Calculated properties

Within TM, Mn3Co2Te6 [R-3, #148] (remark: doubtful: it includes the strain energy of another functional's geometry) is found to have a mixing enthalpy with respect to R-3 Co5Te6 and R-3 Mn5Te6 of 10.19 meV atom⁻¹.